First-principles data

monoclinic CuAgB₂S₂Se₂ (space group C2, No. 5) was studied in PBEsol, where its volume equals 16 Å³ per atom. Within RS-DDH, tetragonal HfZr₂TiO₈ (space group P-42m, No. 111) (under biaxial strain of -1% in the (100) plane) is found to have a computed smallest direct gap of 5.444 eV.